Calculated properties

| formula | symmetry | functional | result |
|---|---|---|---|
| Pd4LaSe2 | P4_2/mnm, tetragonal | r²SCAN | DOS at the Fermi level 0.51 per eV per atom |
| Bi2LaF11 | Ibam, orthorhombic | r²SCAN | cell volume per atom 17.2 Å³/atom |
| TaNbCrRu | P4mm | r²SCAN | shear modulus μ 103 GPa; modulus of elasticity 271 GPa; Poisson's ratio ν 0.32; D_calc 11.7 g cm⁻³; bulk modulus 247 GPa; universal elastic anisotropy index 0.58 |
| PuYSrO6 | P-31c, trigonal | r²SCAN+U | E_f -3.01 eV/atom |
| SnAg2Tl2Te4 | Fmm2, orthorhombic | r²SCAN+rVV10 | CBM effective mass 0.24 m0 |
| Al5Ag4La2 | Immm, orthorhombic | r²SCAN | real part of the relative permittivity at 633 nm -1.3; imaginary dielectric function ε_2(633 nm) 22 |
| Sb4Se3 | R-3m, rhombohedral | r²SCAN+rVV10 | Im ε_inter at ħω = 0.5 eV 21; Im ε_inter at ħω = 0.75 eV 24; Im ε_inter at ħω = 1 eV 22; Im ε_inter at ħω = 1.25 eV 21; Im ε_inter at ħω = 1.5 eV 22; Im ε_inter at ħω = 2 eV 35 |
| RbKGeSeS2 | C2/m | r²SCAN+rVV10 | abs(C_Q) for K 1.20 MHz; highest nuclear quadrupole resonance frequency of potassium 0.682 MHz; Ge-site V_zz -8.63 ×10²¹ V/m²; quadrupole asymmetry parameter for germanium 0.76; abs(C_Q) for Ge 40.9 MHz; highest nuclear quadrupole resonance frequency of germanium 6.49 MHz |